{"formula": "Sc2Au3P4", "sg": "P-1, #2", "xc": "r²SCAN+rVV10", "formation energy [eV per atom]": -0.59}
{"formula": "Sb2B4O8(C2O4)", "sg": "P-1, #2", "xc": "r²SCAN+rVV10", "formation energy [eV per atom]": -1.89}
{"formula": "Y8C12N2(N2)7(CN2)12", "sg": "P3, #143", "xc": "r²SCAN+rVV10", "volume [Å³ per atom]": 15.4}
{"formula": "LiCo3Ni4H2", "sg": "P-3m1, #164", "case": "double counting: fixed, bands: r2scan, kelvin: 600", "xc": "r²SCAN+DMFT at 600 K with a fixed double counting, paramagnetic", "paramagnet's gap by DMFT [eV]": 0.0, "paramagnet's largest lasting local moment along one axis by DMFT [μB]": 0.81, "largest instantaneous local moment along one axis by DMFT [μB]": 1.60}
{"formula": "Hf3V2C2", "sg": "I4/mmm, #139", "xc": "PBEsol", "largest atomic moment [μB]": 0.94, "magnetisation [T]": 0.00, "size of the spin polarisation at Fermi level [%]": 0.00, "lead of parallel spins over the best other order [meV per magnetic atom]": -51}
{"formula": "HfCuAg2", "sg": "Cmcm, #63", "xc": "r²SCAN", "net magnetic moment [μB per atom]": 0.00}
{"formula": "MnFe6In3GaTiO18", "sg": "P312, #149", "xc": "r²SCAN+U", "net magnetic moment [μB per atom]": 0.17}
{"formula": "CaMg2Ga2N4", "sg": "Cm", "xc": "r²SCAN", "formation energy [eV per atom]": -0.83}
{"formula": "Ag2Be2SnS5", "sg": "Cc, #9", "xc": "r²SCAN+rVV10", "calculated band gap [eV]": 1.46}
{"formula": "CrVO3", "sg": "R32, #155", "xc": "r²SCAN+U", "calculated least direct gap [eV]": 1.21}
{"formula": "Zn2GeN2", "sg": "Cm, #8", "xc": "r²SCAN", "volume [Å³ per atom]": 12.1}
{"formula": "SrMn(CO3)2", "sg": "P-1", "xc": "r²SCAN+U", "largest atomic moment [μB]": 4.27, "magnetisation [T]": 0.00, "lead of parallel spins over the best other order [meV per magnetic atom]": -4}
{"formula": "FeSc3O6", "sg": "R3, #146", "xc": "r²SCAN+U", "density [g/cm³]": 4.21, "energy above competing phases [meV/atom]": 46}
{"formula": "ScTi2N2", "sg": "Immm", "xc": "r²SCAN", "net magnetic moment [μB per atom]": 0.00}
{"formula": "Cs2NiFeO4", "sg": "P-1", "xc": "the RPA on the spins' coupling (on r²SCAN+U's orbitals)", "lead of parallel spins by the RPA [meV per magnetic atom]": -359}
{"formula": "FeInZr2AsO5", "sg": "P21/c", "xc": "r²SCAN", "volume [Å³ per atom]": 14.4}
{"formula": "Fe9Rh4Pd3", "sg": "Pm-3m, #221", "xc": "r²SCAN", "largest atomic moment [μB]": 3.33, "magnetisation [T]": 1.82, "size of the spin polarisation at Fermi level [%]": 78, "lead of parallel spins over the best other order [meV per magnetic atom]": 15}
{"formula": "Ag2HfGeO5", "sg": "Pna21, #33", "xc": "r²SCAN+rVV10", "formation energy [eV per atom]": -1.93}
{"formula": "MgPdInSb3", "sg": "P3m1", "xc": "r²SCAN+rVV10", "formation energy [eV per atom]": -0.31}
{"formula": "LiNbRu2(331) surface", "sg": "Fm-3m, #225", "xc": "r²SCAN", "surface energy [J/m²]": 2.27}
{"formula": "BaBiSnF7", "sg": "P4/nmm, #129", "xc": "r²SCAN", "calculated least direct gap [eV]": 4.06}
{"formula": "NbCo2As3", "sg": "Pmn21, #31", "xc": "r²SCAN+rVV10", "remark": "the magnetic order is undecided", "largest atomic moment [μB]": 0.41, "magnetisation [T]": 0.07, "size of the spin polarisation at Fermi level [%]": 30, "lead of parallel spins over the best other order [meV per magnetic atom]": 0.0}
{"formula": "ZrNb3Fe8", "sg": "P-3m1, #164", "xc": "r²SCAN", "formation energy [eV per atom]": -0.06}
{"formula": "Co2TaO6", "sg": "P-31m", "xc": "r²SCAN", "volume [Å³ per atom]": 9.4}
{"formula": "Cu4MgRh3O8", "sg": "R-3m, #166", "xc": "r²SCAN", "calculated band gap [eV]": 0.00}
{"formula": "Mg2Cr2S5", "sg": "Pmm2", "xc": "r²SCAN+rVV10", "formation energy [eV per atom]": -1.33}
{"formula": "BaCrS3", "sg": "Immm, #71", "case": "double counting: following, bands: pbesol, kelvin: 600", "xc": "PBEsol+DMFT at 600 K, paramagnetic", "gap of the paramagnet by DMFT [eV]": 0.0, "mass enhancement by DMFT": 2.26, "electronic heat capacity coefficient γ by DMFT, per formula unit [mJ/(mol K²)]": 6.6, "paramagnet's largest lasting local moment along one axis by DMFT [μB]": 1.07, "largest instantaneous local moment along one axis by DMFT [μB]": 2.06}
{"formula": "MgGa2O2", "sg": "Cm", "xc": "r²SCAN", "formation energy [eV per atom]": -1.84}
{"formula": "La3CuO5", "sg": "P-1, #2", "xc": "r²SCAN", "formation energy [eV per atom]": -3.13}
{"formula": "Si2S5", "sg": "C2/c, #15", "xc": "r²SCAN+rVV10", "density [g/cm³]": 1.97, "energy above competing phases [meV/atom]": 56, "cohesive energy [eV/atom]": 4.16}
{"formula": "Ti2TaC", "sg": "P21/m", "xc": "r²SCAN", "formation energy [eV per atom]": -0.53}
{"formula": "Mn3Ni", "sg": "Pm-3m, #221", "xc": "OFR2", "largest atomic moment [μB]": 2.48, "magnetisation [T]": 0.29, "size of the spin polarisation at Fermi level [%]": 7, "lead of parallel spins over the best other order [meV per magnetic atom]": -163}